{"formula": "Pu3SnH", "sg": "Pm-3m", "xc": "r2SCAN", "imaginary part of the interband dielectric function at 0.5 eV": 21, "imaginary part of the interband dielectric function at 0.75 eV": 16, "imaginary part of the interband dielectric function at 1 eV": 25, "imaginary part of the interband dielectric function at 1.25 eV": 27, "imaginary part of the interband dielectric function at 1.5 eV": 23, "imaginary part of the interband dielectric function at 2 eV": 23}
{"formula": "Zr4Al2CN", "sg": "P-3m1", "xc": "r2SCAN", "ρλ product along the least favorable axis [×10⁻¹⁶ Ω m²]": 20.9}
{"formula": "FrRb2Ag3As2", "sg": "R-3m", "xc": "r2SCAN+rVV10", "shortest Ag–As bond length [Å]": 2.54, "shortest Rb–As bond length [Å]": 3.51, "shortest Fr–Rb bond length [Å]": 3.94}
{"formula": "IrCuSn2", "sg": "P-3m1", "xc": "r2SCAN", "small-sphere absorption in water over the 400–700 nm range [μm²/μm³]": 15, "small-sphere absorption in water over the 700–1350 nm range [μm²/μm³]": 5.9}
{"formula": "Y2Zn2Al", "sg": "Cmmm", "xc": "r2SCAN", "ΔHf [eV/atom]": -0.4}
{"formula": "Yb(SeO3)F (ytterbium selenite fluoride)", "sg": "P21/c", "xc": "r2SCAN", "pressure derivative of the band gap [meV/GPa]": 22.7, "calculated derivative of the band gap with respect to ln V [eV]": -1.52, "calculated V(∂Eg^dir/∂V) [eV]": -1.44, "logarithmic volume derivative of the magnetic moment": 0.01, "bulk modulus B [GPa]": 66.8}
{"formula": "FePd12Al3", "sg": "P4/mmm", "xc": "r2SCAN", "Fe 3d orbital occupancy per atom": 6.3, "occupied Fe 3d band center relative to the Fermi level [eV]": -4.00, "Pd 4d orbital occupancy per atom": 9.3, "occupied Pd 4d band center relative to the Fermi level [eV]": -2.87, "Al 3p orbital occupancy per atom": 1.9, "occupied Al 3p band center relative to the Fermi level [eV]": -3.91}
{"formula": "CsCrTe2O8", "sg": "P-3", "xc": "r2SCAN", "average electron effective mass [m0]": 0.70}